Simulation summary

We ran DD-RSH-CAM on HgVO3 (P-1) and found that its calculated electronic band gap is 3.15 eV.
When Cd2Zn2S3Te (R3m) is calculated with Stillinger-Weber (force field), the lowest optical phonon frequency at Γ (imaginary shown as negative) is 48.90 cm^-1.
We ran r²SCAN+rVV10 on a neutral Rh-on-Sn antisite defect in YRh5SnP2 (P4/mmm) (periodic cell with 36 atoms) and found that its mean density of states in a window of roughly ±0.4 eV centred on EF is 0.602 states/eV per atom.
When PtTiAl3 (P3m1) is calculated with PBEsol, the average volume per atom is 17.0 Å3/atom.
We ran HSE06 on a neutral As vacancy (site 2 of 2) in HfAs (R3m) (28-atom cell, Hf-rich) (remark: doubtful: it includes the strain energy of another functional's geometry) and found that its formation energy is 1.36 eV.
We ran r²SCAN on CaV2O5 (Cmcm) (remark: doubtful) and found that its orientationally averaged effective hole mass (harmonic average) is 5.859 m0.
We ran MACE-MPA-0 (machine-learned potential) on CdGe2O5 (P-1) (remark: doubtful) and found that its average volume per atom is 11.9 Å3/atom.
When W substituting for Ca in scheelite-type CaMoO4 (I41/a) (1 in 4) is calculated with r²SCAN (remark: doubtful), the total spin moment per cell is 2 Bohr magnetons and the maximum local spin moment is 0.831 Bohr magnetons.
When a neutral In vacancy (site 1 of 3) in In3Ga4AlAs8 (Cm) (32-atom cell) is calculated with vdW-DF2, the calculated HOMO-LUMO energy gap ΔEHL is 0.000 eV.
When NiAs-type titanium monosulphide is calculated with HSE06, the mean density of states in a window of roughly ±0.2 eV centred on EF is 0.429 states/eV per atom and the ⟨vF⟩ is 3.282 10⁵ m/s.
We ran r²SCAN on ScAlGe (P4/nmm) and found that its average volume per atom is 17.9 Å3/atom.
We ran HSE06 on Bi substituting for Pb in SrPbSe2 (P4/mmm) (1 out of 8) and found that its calculated HOMO-LUMO energy gap ΔEHL is 0.000 eV.
When Zn substituting for Si in Heusler Co2FeSi (1 out of 8) is calculated with HSE06, the ΔE_sub is 1.44 eV.
We ran r²SCAN+rVV10 on the (100) surface of VFePtPd (I-4m2) (5.6 Å film) (remark: doubtful: it includes the strain energy of another functional's geometry) and found that its surface formation energy is 2.75 J/m^2.
We ran MEAM (force field) on TiPt5(100) surface (Cmmm) (film 7.7 angstroms in thickness) and found that its surface formation energy is 2.64 J/m^2.
When Mg3Se2S (Pm) is calculated with r²SCAN+rVV10, the orientationally averaged effective hole mass (harmonic average) is 0.684 m0.
When TiMoAl2 (Imm2) is calculated with PBEsol, the ⟨vF⟩ is 2.619 10⁵ m/s, the Voigt–Reuss–Hill shear modulus is 57.53 GPa, the E_VRH is 152.7 GPa, the Hill-averaged Poisson ratio is 0.327, the aggregate compressional wave velocity VP is 6.461 km s⁻¹ and the transverse elastic wave velocity in the polycrystal is 3.274 km s⁻¹.
We ran r²SCAN on a neutral P vacancy (site 3 of 4) in In5NP4 (Cm) (30-atom cell, from the pure elements) and found that its formation energy is 2.45 eV.
We ran MS0 on a neutral Ag-on-In antisite (10-fold site) in SrAg4In8 (C2/m) (26-atom cell) and found that its mean density of states in a window of roughly ±0.4 eV centred on EF is 0.307 states/eV per atom.
We ran PBEsol on Ca2MnV2O8 (C2/m) and found that its calculated electronic band gap is 0.00 eV.
We ran r²SCAN on a slab model of the (311) surface of gold dialuminide (AuAl2) (around 13 angstroms thick, outermost aluminum swapped out for tin) and found that its mean density of states in a window of roughly ±0.2 eV centred on EF is 0.363 states/eV per atom.
We ran r²SCAN+rVV10 on Nb2CuAl3 (P63/mmc) and found that its mean density of states in a window of roughly ±0.4 eV centred on EF is 0.312 states/eV per atom.
When the (11-20) surface of BaOsFeO6 (P312) (7.6 Å film) is calculated with HSE06, the calculated electronic band gap is 0.79 eV.
When Ga4Al4N7P (Pm) is calculated with PBEsol0 (remark: doubtful), the calculated widest gap in the density of states around EF is 1.363 eV.